Calculated properties

1. thermal ALD cycle Ru(dmbd)(CO)3 / purge / H2O / purge for Ru on Ru(10-11), doses: 10 Pa for 2 s then 100 Pa for 10 s, with 5 s purges, dmbd: 2,3-dimethylbutadiene: a mean-field microkinetic model on RPBE//rev-vdW-DF2 (worse than guessing on published processes) (remark: this model missed its lab check; the precursor already loosens a ligand as it lands; the model has no sink for the precursor's carbon, so any that stays limits growth) lower limit of the ALD temperature window (scanned from 50 to 400 °C) 350 °C
2. thermal atomic layer deposition of Pt on Pt(111) using Pt(CH3)2(CO)2, O3 and H2, pulsed in that order, doses: 10 Pa for 2 s then 100 Pa for 10 s then 100 Pa for 10 s, with 5 s purges: a mean-field microkinetic model on r²SCAN+rVV10//rev-vdW-DF2 (worse than guessing on published processes) (remark: this model missed its lab check; the model has no sink for the precursor's carbon, so any that stays limits growth; saturation is unsure, as dense layers rebuild the surface) lower limit of the ALD temperature window (scanned from 50 to 400 °C) 50 °C
3. Ni thermal ALD on the Ni(111) surface with Ni(acac)2 as the precursor and O2 as the co-reactant, doses: 10 Pa for 2 s then 100 Pa for 10 s, with 5 s purges, acac: acetylacetonate: a mean-field microkinetic model on optB88-vdW//rev-vdW-DF2 (worse than guessing on published processes) (remark: this model missed its lab check; the growth of metal is probably false, as such processes give oxides; the model has no sink for the precursor's carbon, so any that stays limits growth; saturation is unsure, as dense layers rebuild the surface) lower limit of the ALD temperature window (scanned from 50 to 400 °C) 175 °C